TlSbO3 (R-3) was studied in DFT (PBEsol), where its harmonic mean of the directional hole effective masses equals 1.001 m0. TlInP2 (P4/mmm) was studied in DFT (PBEsol), where its mass per unit volume equals 6.965 g/cc, its mean distance to the closest neighbouring atom equals 2.659 Å, its a-axis length equals 3.709 Å, its length of lattice vector c equals 6.606 Å and its mean P-site bond distance (CN = 14) equals 3.319 Å. Y2Si2O5Se2 (I4/mmm) (at a pressure of 4 GPa) was studied in DFT (PBEsol), where its lowest zone-center optical phonon frequency (negative if imaginary) equals 68.05 1/cm. Ta6PtAl (P-4m2) was studied in DFT (PBEsol), where its mass per unit volume equals 16.00 g/cc, its mean distance to the closest neighbouring atom equals 2.634 Å, its a-axis length equals 5.133 Å, its length of lattice vector c equals 10.30 Å and its mean Ta-site bond distance (CN = 14) equals 2.987 Å. Within PET-OMat-S (machine-learned potential), Co3Au5 (P4mm) is found to have a lowest zone-center optical phonon frequency (negative if imaginary) of 27.88 1/cm. ZrMoSi4 (P2) was studied in DFT (PBEsol), where its density of states N(E) averaged over approximately E_F ± 0.4 eV equals 0.293 states/eV per atom. WZ AlAs (at the lattice parameters of GaAs) was studied in PET-MAD-S 1.6 (machine-learned potential), where its lowest zone-center optical phonon frequency (negative if imaginary) equals 77.09 1/cm. Within DFT (PBE), Ta2O5 (Cmmm) is found to have a ΔE (vs. Pmmn phase) of 0.35 meV atom⁻¹.